With HSE06 on r2SCAN geometries, we obtain for an In atom (bonded to 5 O; 3.95 Å from the defect) at an O vacancy (charge +2; the missing O was bonded to 3 In; nearest metals In at 2.2 Å, In at 2.3 Å, In at 2.4 Å, Ga at 3.6 Å and Ga at 3.8 Å) in non-crystalline In-Ga oxide of metal composition In:Ga = 3:1 (remark: such values missed their lab check, which had only other elements; a learned potential made the glass; includes a lasting rearrangement of the glass) a quadrupole coupling constant C_Q of ¹¹⁵In of -282 MHz.
With DFT-r2SCAN, we obtain for an In atom (bonded to 5 O; 3.86 Å from the defect) at an O vacancy with one H 2.0 Å away (charge -1; as H on metal; the missing O was bonded to 3 In; the metals nearest to the vacant site are In at 1.7 Å, In at 1.7 Å, In at 2.2 Å, Ga at 3.6 Å and Ga at 3.6 Å) in amorphous mixed oxide of indium, gallium and zinc in the atomic proportions 3:1:2 (remark: such values missed their lab check, which had only other elements; a learned potential made the glass; metals trap two of the electrons, and in HSE06 such forms are almost never as stable as charge +1) a quadrupole coupling constant C_Q of ¹¹⁵In of 240 MHz and an asymmetry ηQ of the quadrupole coupling tensor of 0.87.
With HSE06 on r2SCAN geometries, we obtain for an In atom (bonded to 5 O; 3.70 Å from the defect) at an O vacancy (charge +2; the missing O was bonded to 2 In and 2 Ga; nearest metals Ga at 2.3 Å, Ga at 2.3 Å, In at 2.4 Å, In at 2.4 Å and In at 3.6 Å) in non-crystalline In-Ga oxide of metal composition In:Ga = 2:1 (remark: such values missed their lab check, which had only other elements; a learned potential made the glass; the sign means little, as η is near 1) a quadrupole coupling constant C_Q of ¹¹⁵In of -285 MHz.
Calculations on an In atom (bonded to 5 O; 3.84 Å from the defect) at interstitial H (charge -1; as a hydroxyl; nearest metals Zn at 2.5 Å, Zn at 2.7 Å, In at 2.8 Å, In at 2.8 Å and In at 2.9 Å) in amorphous In-Zn oxide (In:Zn = 5:1) with HSE06 on r2SCAN geometries (remark: such values missed their lab check, which had only other elements; a learned potential made the glass; it may ionize in a larger cell; metals trap two of the electrons, and in HSE06 such forms are almost never as stable as charge +1; the sign means little, as η is near 1) yield a quadrupole coupling constant C_Q of ¹¹⁵In of 151 MHz.
Calculations on an In atom (bonded to 5 O; to 6 O without the defect; 2.67 Å from the defect) at an O vacancy (charge 0; the missing O was bonded to 2 In, 1 Ga and 1 Zn; nearest metals Ga at 1.6 Å, In at 1.9 Å, Zn at 2.3 Å, In at 2.7 Å and Ga at 3.0 Å) in amorphous mixed oxide of indium, gallium and zinc in the atomic proportions 1:1:2 with DFT-r2SCAN (remark: such values missed their lab check, which had only other elements; a learned potential made the glass; includes a lasting rearrangement of the glass) yield a quadrupole coupling constant C_Q of ¹¹⁵In of 365 MHz and an asymmetry ηQ of the quadrupole coupling tensor of 0.70.
Calculations on an In atom (bonded to 7 O at 2.07 to 2.55 Å) in amorphous mixed oxide of indium, gallium and zinc in the atomic proportions 4:1:1 (sample 7, generated by quenching, no defect introduced) with DFT-r2SCAN (remark: such values missed their lab check, which had only other elements; a learned potential made the glass) yield a quadrupole coupling constant C_Q of ¹¹⁵In of -225 MHz and an asymmetry ηQ of the quadrupole coupling tensor of 0.37.
Calculations on an In atom (bonded to 6 O at 2.12 to 2.19 Å) in amorphous In-Ga-Zn oxide (In:Ga:Zn = 10:1:1) (defect-free, quenched sample 6) with DFT-r2SCAN (remark: such values missed their lab check, which had only other elements; a learned potential made the glass) yield a quadrupole coupling constant C_Q of ¹¹⁵In of 87 MHz and an asymmetry ηQ of the quadrupole coupling tensor of 0.48.
Calculations on an In atom (neighbours O at 2.05, 2.07 and 2.10 Å; H at 1.75 Å; nearest metal In at 3.40 Å; 1.75 Å from the defect) at interstitial H (charge -1; as H on metal; nearest metals In at 1.7 Å, In at 2.2 Å, In at 2.6 Å, In at 2.8 Å and In at 2.9 Å) in a-In2O3 with LAK on r2SCAN geometries (remark: such values missed their lab check, which had only other elements; a learned potential made the glass; usually not the lowest form at this charge) yield a quadrupole coupling constant C_Q of ¹¹⁵In of -233 MHz and an asymmetry ηQ of the quadrupole coupling tensor of 0.37.
Calculations on an In atom (bonded to 5 O; 2.97 Å from the defect) at an O vacancy holding two H (charge +2; as one H on metal and a hydroxyl; the missing O was bonded to 2 In and 1 Ga; nearest metals Ga at 1.9 Å, In at 2.3 Å, In at 2.4 Å, In at 3.4 Å and Ga at 3.5 Å) in non-crystalline In-Ga oxide of metal composition In:Ga = 1:2 with DFT-r2SCAN (remark: such values missed their lab check, which had only other elements; a learned potential made the glass; includes a lasting rearrangement of the glass) yield a quadrupole coupling constant C_Q of ¹¹⁵In of 290 MHz and an asymmetry ηQ of the quadrupole coupling tensor of 0.41.
With HSE06 on r2SCAN geometries, we obtain for an In atom (bonded to 6 O at 2.12 to 2.29 Å) in amorphous mixed oxide of indium, gallium and zinc in the atomic proportions 3:1:1 (sample 5, generated by quenching, no defect introduced) (remark: such values missed their lab check, which had only other elements; a learned potential made the glass) a quadrupole coupling constant C_Q of ¹¹⁵In of -142 MHz.
With DFT-r2SCAN, we obtain for an In atom (bonded to 5 O at 2.12 to 2.15 Å) in non-crystalline In-Zn oxide of metal composition In:Zn = 2:1 (sample 5, generated by quenching, no defect introduced) (remark: such values missed their lab check, which had only other elements; a learned potential made the glass) a quadrupole coupling constant C_Q of ¹¹⁵In of 143 MHz and an asymmetry ηQ of the quadrupole coupling tensor of 0.50.
With LAK on r2SCAN geometries, we obtain for an In atom (bonded to 5 O; 3.98 Å from the defect) at interstitial H (charge -1; as H on metal; nearest metals In at 1.9 Å, Ga at 1.9 Å, Zn at 2.6 Å, Ga at 2.8 Å and Zn at 3.1 Å) in amorphous mixed oxide of indium, gallium and zinc in the atomic proportions 1:4:1 (remark: such values missed their lab check, which had only other elements; a learned potential made the glass; usually not the lowest form at this charge; includes a lasting rearrangement of the glass) a quadrupole coupling constant C_Q of ¹¹⁵In of 125 MHz.
Calculations on an In atom (bonded to 5 O; 2.68 Å from the defect) at interstitial H (charge -1; as a hydroxyl; nearest metals Zn at 2.4 Å, Ga at 2.6 Å, In at 2.7 Å, In at 2.8 Å and Ga at 3.0 Å) in amorphous mixed oxide of indium, gallium and zinc in the atomic proportions 2:3:1 with HSE06 on r2SCAN geometries (remark: such values missed their lab check, which had only other elements; a learned potential made the glass; it may ionize in a larger cell; metals trap two of the electrons, and in HSE06 such forms are almost never as stable as charge +1) yield a quadrupole coupling constant C_Q of ¹¹⁵In of -199 MHz.
With DFT-r2SCAN, we obtain for an In atom (bonded to 6 O at 2.06 to 2.41 Å) in amorphous mixed oxide of indium, gallium and zinc in the atomic proportions 3:2:1 (sample 8, generated by quenching, no defect introduced) (remark: such values missed their lab check, which had only other elements; a learned potential made the glass) a quadrupole coupling constant C_Q of ¹¹⁵In of -249 MHz and an asymmetry ηQ of the quadrupole coupling tensor of 0.45.
With DFT-r2SCAN, we obtain for an In atom (bonded to 6 O at 2.14 to 2.25 Å) in amorphous mixed oxide of indium, gallium and zinc in the atomic proportions 2:1:3 (sample 5, generated by quenching, no defect introduced) (remark: such values missed their lab check, which had only other elements; a learned potential made the glass) a quadrupole coupling constant C_Q of ¹¹⁵In of 114 MHz and an asymmetry ηQ of the quadrupole coupling tensor of 0.79.
Calculations on an In atom (bonded to 5 O; 3.54 Å from the defect) at an O vacancy holding two H (charge 0; as two H on metals; the missing O was bonded to 1 In, 1 Ga and 1 Zn; nearest metals Ga at 1.7 Å, Zn at 2.1 Å, In at 2.2 Å, Zn at 3.4 Å and Ga at 3.5 Å) in amorphous mixed oxide of indium, gallium and zinc in the atomic proportions 2:1:2 with DFT-r2SCAN (remark: such values missed their lab check, which had only other elements; a learned potential made the glass) yield a quadrupole coupling constant C_Q of ¹¹⁵In of -282 MHz and an asymmetry ηQ of the quadrupole coupling tensor of 0.43.
Calculations on an In atom (bonded to 6 O; 2.55 Å from the defect) at interstitial H (charge +1; as a hydroxyl; nearest metals Zn at 2.4 Å, In at 2.5 Å, In at 2.6 Å, In at 2.7 Å and In at 3.0 Å) in amorphous mixed oxide of indium, gallium and zinc in the atomic proportions 5:1:6 with HSE06 on r2SCAN geometries (remark: such values missed their lab check, which had only other elements; a learned potential made the glass; the structure isn't a minimum in HSE06; the sign means little, as η is near 1) yield a quadrupole coupling constant C_Q of ¹¹⁵In of -122 MHz.
With HSE06 on r2SCAN geometries, we obtain for an In atom (bonded to 5 O at 2.07 to 2.30 Å) in non-crystalline In-Ga oxide of metal composition In:Ga = 1:5 (sample 3, generated by quenching, no defect introduced) (remark: such values missed their lab check, which had only other elements; a learned potential made the glass) a quadrupole coupling constant C_Q of ¹¹⁵In of 96 MHz.